Within transition-state theory on optB88-vdW//r²SCAN+rVV10, the reaction [C6H6N]* + Ir(MeCp)(chd) → MeCp* + [C6H6N]Ir(chd) (Ir(MeCp)(chd) = (1,3-cyclohexadiene)(methylcyclopentadienyl)iridium) at a full inhibitor layer of aniline (bound by aniline → C6H6N* + ½ H2; 5.4 per nm²) on Cu (111), bare (1.48 nm² cell, gas at 10 Pa) (remark: not checked against measurements; a surface atom is drawn up, over an unknown barrier; an inhibitor lifts off the surface, over an unknown barrier; from a constrained structure, not a true saddle; with estimated vibrations) is found to have a log10 of the forward rate constant from the adsorbed state (s⁻¹) at 250 °C of -15.5.
The reaction O-H* + Y(MeCp)3 → O-Y(MeCp)2* + MeCpH (Y(MeCp)3 = tris(methylcyclopentadienyl)yttrium) at a full inhibitor layer of butanethiol (bound by BuSH + OH* → C4H9S* + H2O; 3.3 per nm²) on amorphous HfO<sub>2</sub> surface with an OH density of 6.7 nm⁻² (1.19 nm² cell, gas at 10 Pa) was studied in transition-state theory on rev-vdW-DF2//r²SCAN+rVV10 (remark: not checked against measurements; a spectator ligand has slipped on or left its metal; a surface atom is drawn up, over an unknown barrier; an unconfirmed saddle; crowded by its periodic images; one patch of a glass that a learned potential made; with estimated vibrations), where its log10 of the forward rate constant from the adsorbed state (s⁻¹) at 250 °C equals -8.3.